{"formula": "rutile GeO2", "case": "Zn_{i}", "xc": "DFT (r2SCAN)", "remark": "this charge state isn't settled", "nearest-neighbour Zn–O distance, charge state +1 [Å]": 1.84}
{"formula": "paratellurite (TeO2)", "case": "Zn_{Te}", "xc": "DD-RSH-CAM", "nearest-neighbour Zn–O distance, charge state 0 [Å]": 1.95, "off-center displacement of Zn (charge state 0) [Å]": 0.31, "nearest-neighbour Zn–O distance, charge state -2 [Å]": 1.91, "off-center displacement of Zn (charge state -2) [Å]": 0.37}
{"formula": "t-ZrO2", "case": "Zn_{Zr}", "xc": "hybrid DFT (HSE06)", "remark": "this charge state isn't settled", "nearest-neighbour Zn–O distance, charge state +4 [Å]": 1.92, "off-center displacement of Zn (charge state +4) [Å]": 0.75, "nearest-neighbour Zn–O distance, charge state 0 [Å]": 1.96, "off-center displacement of Zn (charge state 0) [Å]": 0.34, "nearest-neighbour Zn–O distance, charge state -2 [Å]": 2.03, "off-center displacement of Zn (charge state -2) [Å]": 0.01}
{"formula": "wurtzite BeO", "case": "Zn_{Be}", "xc": "DD-RSH-CAM", "nearest-neighbour Zn–O distance, charge state -2 [Å]": 1.96, "off-center displacement of Zn (charge state -2) [Å]": 0.14}
{"formula": "cubic SrTiO3", "sg": "Pm-3m", "case": "Zn_{Sr}", "xc": "hybrid DFT (HSE06)", "nearest-neighbour Zn–O distance, charge state +2 [Å]": 1.98, "off-center displacement of Zn (charge state +2) [Å]": 0.81, "nearest-neighbour Zn–O distance, charge state 0 [Å]": 2.07, "off-center displacement of Zn (charge state 0) [Å]": 0.91}
{"formula": "Cu2O", "sg": "Pn-3m", "case": "interstitial Zn", "xc": "hybrid DFT (HSE06)", "remark": "the guest may have taken a host atom's site", "nearest-neighbour Zn–O distance, charge state +2 [Å]": 1.87}
{"formula": "YAG (Y3Al5O12)", "sg": "Ia-3d", "case": "Zn on Y's site", "xc": "DD-RSH-CAM", "nearest-neighbour Zn–O distance, charge state 0 [Å]": 2.04, "off-center displacement of Zn (charge state 0) [Å]": 0.60, "nearest-neighbour Zn–O distance, charge state -1 [Å]": 2.20, "off-center displacement of Zn (charge state -1) [Å]": 0.02}
{"formula": "periclase (MgO)", "case": "Zn_{i}", "xc": "hybrid DFT (HSE06)", "nearest-neighbour Zn–O distance, charge state +2 [Å]": 1.86, "nearest-neighbour Zn–O distance, charge state +1 [Å]": 1.91, "nearest-neighbour Zn–O distance, charge state 0 [Å]": 1.97}